DFT results

Calculations on RbNa₂Bi(110) [Fm-3m] (8.5 Å thick film) with GGA-PBEsol yield a surface energy of 0.35 J/m^2.